Computed values

- BaAl4 in I4/mmm: r2SCAN K0 54 GPa
- Ca3Bi4 in Cmcm, (001) surface: r2SCAN surface energy 0.45 J/m2
- BaPbTeO₆ in P312, #149: r2SCAN r2SCAN phonon thermal conductivity in the a direction at 300 K from Boltzmann transport theory 4.42 W/(m K), b-axis lattice thermal conductivity at 300 K from the Boltzmann transport equation with r2SCAN 4.42 W/(m K), lattice thermal conductivity along the c axis at 300 K (BTE, r2SCAN) 2.74 W/(m K), phonon MFP at 50% of cumulative κL at 300 K from the Boltzmann transport equation with r2SCAN 28.2 nm, directionally averaged lattice thermal conductivity κl at 300 K for a monoisotopic composition (Peierls–Boltzmann equation, r2SCAN) 3.88 W/(m K), four-phonon scattering fraction for heat-carrying modes at 300 K from the Boltzmann transport equation with r2SCAN 6.5 %
- La₃Ni₂In₇ in Cmmm, #65: r2SCAN mass per unit volume 7.43 g/cc, energy above the convex hull of competing phases 21 meV per atom, atomization energy per atom 3.70 eV per atom, density of states at the Fermi level 0.57 per eV per atom